First-principles data

InGaZnO$_4$ in a low-density amorphous state at 5.53 g/cm³, Zn atom (neighbours O at 1.94, 1.98, 2.00, 2.20 and 2.27 Å; H at 1.79 Å; nearest metal Ga at 2.88 Å; 1.79 Å from the defect) at interstitial H (charge 0; as H on metal; nearest metals Zn at 1.8 Å, Zn at 1.8 Å, Zn at 2.8 Å, Ga at 3.1 Å and Ga at 3.1 Å)
functional: HSE06 on r2SCAN geometries
remark: a learned potential made the glass; the structure isn't a minimum in HSE06; the isotropic part lacks core polarization; this form is never the stable one in HSE06
A$_{iso}$(⁶⁷Zn): -61.7 MHz
principal ⁶⁷Zn HFCC (smallest in magnitude): -48.9 MHz
principal ⁶⁷Zn HFCC (middle in magnitude): -57.4 MHz
⁶⁷Zn hyperfine principal value (largest in magnitude): -78.9 MHz